crystal; system; functional; remark; result
a-HfO2 (6.7 OH/nm²); "HfCl4 adsorbed on a full inhibitor layer of benzoic acid (bound by PhCOOH + OH* → C7H5O2* + H2O; 5.0 per nm²), 1.19 nm² cell, gas at 10 Pa"; transition-state theory on HSE06-D3(BJ)//r2SCAN+rVV10; "not checked against measurements; one patch of a glass that a learned potential made; with estimated vibrations"; log10 of the equilibrium fractional coverage of the molecular (non-dissociated) precursor state at 250 °C, ignoring its reactions -8.3
clean TiN (100) facet; "reaction [C2H5S]* + MoCl5 → Cl* + [C2H5S]MoCl4* at a full inhibitor layer of diethyl disulfide (bound by Et2S2 → 2 C2H5S*; 2.8 per nm²), 1.78 nm² cell"; optB88-vdW//r2SCAN+rVV10; not checked against measurements; energy change of reaction from isolated reactants to adsorbed products -1.08 eV
a-SiO2 (4.1 OH/nm²); "reaction [C8H18O3P]* + Mo(CO)6 → [C8H18O3P]Mo(CO)5* + CO at a full inhibitor layer of octylphosphonic acid (bound by OctPO3H2 + OH* → PC8H18O3* + H2O; 4.1 per nm²), less one molecule per cell,, 1.45 nm² cell, gas at 10 Pa"; transition-state theory on r2SCAN+rVV10; "not checked against measurements; an unconfirmed saddle; one patch of a glass that a learned potential made; the reference layer relaxed to a lower form; the slab has a lower form; with estimated vibrations"; "Arrhenius parameter Ea for the rate constant from the adsorbed state at 250 °C 1.84 eV; log10 of the prefactor of the reaction from the adsorbed state in s⁻¹ at 250 °C 12.1; log10 of the forward rate constant from the adsorbed state (s⁻¹) at 250 °C -5.7; log10 of the reverse rate constant in s⁻¹ at 250 °C 9.4; log10 of the reactive sticking coefficient at 250 °C -18.6"